When a v_Y center in tetragonal YZnAsO (P4/nmm, No. 129) (in the growth that favours it most) is calculated with r2SCAN with HSE06 band edges, the formation energy with Fermi level in mid gap is 2.24 eV.